Simulation summary

Compound & System & Method & Remark & Result \\
\hline
OH-terminated α-cristobalite SiO$_2$(101) bearing 4.9 single Si–OH groups per square nanometer & Cl atom (in C6H18Cl2GeSbSi2; bonded to Ge; accepting an H bond from O; one of 2 alike) of the adsorbed product of the step O-GeCl3* + Sb(SiMe3)3 → O-GeCl2(Sb(SiMe3)2)* + SiMe3Cl (earlier: GeCl4 binds at O-H and loses Cl as HCl), coverage 0.61 per nm² & r2SCAN+rVV10 & the product may have lower forms & Cl-Ge bond distance 2.18 Å; H-bond distance as acceptor, measured to the H on the donor O 2.56 Å; Δz above the uppermost heavy atom of the adsorbate-free surface 2.3 Å \\
hydroxylated ($\bar{1}$11) face of monoclinic-phase HfO$_2$ bearing 2.3 terminal and 2.3 bridging OH groups per square nanometer & adsorbed product of the step O-H* + O-Sn(NMe2)3* → (O)2Sn(NMe2)2* + HNMe2 (earlier: Sn(NMe2)4 binds at O-H and loses NMe2 as HNMe2), coverage 0.76 per nm² & r2SCAN on r2SCAN+rVV10 geometries & the product may have lower forms & vacuum level with the adsorbate relative to that of the adsorbate-free surface -0.65 eV \\
gas-phase dissociation Y(NH2)(NMe2)2⁻ → Y(NH2)(NMe2) + NMe2⁻ & - & ωB97M-V//ωB97X-D3(BJ) & not checked against measurements & dissociation energy (T = 0 K) 3.38 eV \\
amorphous In-Ga-Zn oxide (In:Ga:Zn = 1:2:1) & Zn atom (bonded to 4 O at 1.89 to 2.44 Å), defect-free, quenched sample 6 & LAK on r2SCAN geometries & such values missed their lab check; a learned potential made the glass & zinc-67 quadrupolar coupling C_Q 40.9 MHz \\
single Sb atom adsorbed at a close-packed step of Rh(100) & - & transition-state theory on PBEsol & the same calculation in r2SCAN+rVV10 missed its lab check on barriers & per-path rate constant for adatom hopping on the terrace at 25 °C 3.8e-06 s⁻¹; per-path rate constant for adatom hopping on the terrace at 100 °C 0.015 s⁻¹; per-path rate constant for adatom hopping on the terrace at 250 °C 180 s⁻¹; per-path rate constant for adatom hopping on the terrace at 400 °C 34000 s⁻¹ \\
Zr(NEtMe)4 adsorbed on bare rutile TiO2(110) & coverage 0.65 per nm², intact & r2SCAN+rVV10 & not checked against measurements; partly dissociated, with a bond stretched by over 18%; depends on the slab's thickness; at best metastable, as a reacted form is lower in r2SCAN+rVV10; a bond of the surface opens & E$_{slab}$+ads − E$_{slab}$ − E$_{ads}$,free -1.84 eV \\
gallium nitride & As–vacancy complex ($\mathrm{As_{N}}$–$\mathrm{V_{N}}$), net spin 0 μB at charge +3 and 1 μB at charge +2, in a metastable form at charge +2 & DD-r2SCAN + one-dimensional multiphonon theory with HSE06 coupling & one charge is never the lowest (negative U); the repulsion is overstated; such values missed their lab check badly, and real capture can be far faster & direct MPE hole capture cross section at 300 K (initial charge +2) 2.7e-19 cm² \\
V atom at the [1$\bar{2}$10]-axis symmetric tilt grain boundary on the (10$\bar{1}$2) plane of hcp Ru & one solute atom per 0.69 nm² & DFT (r2SCAN) & not checked against measurements & free surface segregation energy E$_{seg}$ (bulk Ru substitutional reference, most stable site on either fracture surface, exothermic negative) -0.49 eV \\
Cl$_2$ on bare wurtzite-structured ZnO(10$\bar{1}$0) & coverage 0.75 per nm², reacted: split into 2 × Cl (on Zn), 1 Cl-Cl bond opened & r2SCAN+rVV10 & not checked against measurements; other products may be lower & reactive adsorption energy E$_{ads}$ vs. gas-phase adsorbate (more negative = stronger binding) -1.52 eV \\
(0001) face of beta-Si$_3$N$_4$ carrying 6.0 NH$_2$ sites and 6.0 NH sites per nm² & band of the bend of NH bonded to two Si (the lower in wavenumber of 2 such; one mode per cell) at the reacting site before the step N-HfCl(NH2)2* + NH3 → N-Hf(NH2)3* + HCl (earlier: HfCl4 binds at N-H and loses Cl as HCl, then NH3 replaces the grafted group's Cl with NH2, releasing HCl (twice)), 1.5 nm² cell & r2SCAN+rVV10 & less sure, as it couples to atoms that were held & contribution of the assigned motion to the band 46 % \\
SiO$_2$ on pseudomorphic Si$_{0.75}$Ge$_{0.25}$(001) with the in-plane lattice constant of Si & Si dangling bond (backed by two Si and one Ge, a model of the Pb1 centre) with added H near the interface, 1.0 Å into the Si0.75Ge0.25 from interface 1 & DFT (r2SCAN) & one site in one model; a lower structure may be missing; the same calculation in HSE06 missed its lab check & E$_{bind}$(H) referenced to H interstitial 8.3 Å deep in Si$_{0.75}$Ge$_{0.25}$, E$_F$ at valence-band maximum of Si$_{0.75}$Ge$_{0.25}$, positive for binding 2.28 eV; binding energy of H (positive for bound) referenced to the H interstitial 8.3 Å deep in Si$_{0.75}$Ge$_{0.25}$, E$_F$ at midgap of Si$_{0.75}$Ge$_{0.25}$ 2.49 eV; dissociation energy to interstitial H 8.3 Å inside the Si$_{0.75}$Ge$_{0.25}$, Fermi level at the bottom of the Si$_{0.75}$Ge$_{0.25}$ conduction band 2.20 eV \\
reconstructed a-InGaZnO$_4$ surface with OH, where Cl has displaced OH at 3.4 per square nanometre & recoil ejection of Zn from the surface, kick along the outward normal to the Zn atom, which has 3 Zn-O and 1 Zn-Cl bonds to the surface and lies 1.79 Å below the highest atom, 1.16 nm² cell at 0 K, one trajectory after a recoil of 14.59 eV, the departing fragment being the kicked atoms with any ligands that hung on them, less any that have broken away & r2SCAN molecular dynamics & a learned potential made the glass & μ of the departing fragment within its integration spheres at 192.41 fs 0.28 μB \\